Computed values

According to r2SCAN meta-GGA, the (001) surface plane of YPtGa in Pnma (Y-terminated, with Pt beneath) has an outward relaxation of surface Y atoms relative to the slab center of -0.22 angstrom.
According to r2SCAN meta-GGA, the (11-1) surface plane of RbSm(CO3)2 in C2/c (SmCO3-terminated, with O beneath) has an outward relaxation of surface Sm atoms relative to the slab center of -0.17 angstrom and an outward relaxation of surface C atoms relative to the slab center of 0.25 angstrom.